First-principles data

Al$_{2}$InScO$_{6}$ (space group R32), R32 chemical order, 0% hetero-pairs by DFT-PBEsol -> energy relative to the R3 order 2.181 meV/atom
AlGa$_{2}$ScO$_{6}$ (space group R$\bar{3}$), R$\bar{3}$ chemical order, 100% hetero-pairs by DFT-r2SCAN (remark: doubtful: it includes the strain energy of another functional's geometry) -> energy relative to the R3 order 13.55 meV/atom
GaInSc$_{2}$O$_{6}$ (space group R$\bar{3}$), R$\bar{3}$ chemical order, 100% hetero-pairs by DFT-PBEsol -> energy relative to the R3 order 8.703 meV/atom
Ga$_{2}$InBiO$_{6}$ (space group R$\bar{3}$), R$\bar{3}$ chemical order, 0% hetero-pairs by DFT (LDA) (remark: doubtful: it includes the strain energy of another functional's geometry) -> energy relative to the R3 order -9.460 meV/atom
GaIn$_{3}$O$_{6}$ (space group R$\bar{3}$) by DFT-PBE -> energy relative to the R3 order 6.103 meV/atom
Al$_{3}$GaO$_{6}$ (space group R$\bar{3}$), R$\bar{3}$ chemical order, 12% hetero-pairs by PBE0 (remark: doubtful: it includes the strain energy of another functional's geometry) -> energy relative to the R3 order 1.025 meV/atom
ScIn3O6 (space group R-3) by DFT-HSE06 (remark: doubtful: it includes the strain energy of another functional's geometry) -> energy relative to the R3 order -5.967 meV/atom
NbNa$_{2}$SbO$_{6}$ (space group R$\bar{3}$), R$\bar{3}$ chemical order, 100% hetero-pairs by revTPSS (remark: doubtful: it includes the strain energy of another functional's geometry) -> energy relative to the R3 order 2.365 meV/atom